Simulation summary

Within HSE06 on r2SCAN geometries, an In atom (with a share of the trapped electrons; neighbours O at 2.11, 2.13 and 2.25 Å; nearest metal In at 2.80 Å; 1.73 Å from the defect) at an O vacancy (charge 0; the missing O was bonded to 3 In; nearest metals In at 1.7 Å, In at 2.3 Å, In at 2.5 Å, In at 3.0 Å and In at 3.2 Å) in amorphous In-Zn oxide (In:Zn = 2:1) (remark: such values missed their lab check, which had only other elements; a learned potential made the glass; the structure isn't a minimum in HSE06) is found to have a ¹¹⁵In quadrupolar coupling constant C_Q of -287 MHz and a quadrupolar asymmetry of 0.72. An In atom (bonded to 5 O; to 6 O without the defect; 2.47 Å from the defect) at an O vacancy (charge +2; the missing O was bonded to 4 In; nearest metals In at 2.3 Å, In at 2.3 Å, In at 2.5 Å, In at 2.7 Å and Ga at 3.8 Å) in amorphous In-Ga-O with In:Ga = 2:1 was studied in LAK on r2SCAN geometries (remark: such values missed their lab check, which had only other elements; a learned potential made the glass), where its ¹¹⁵In quadrupolar coupling constant C_Q equals 221 MHz.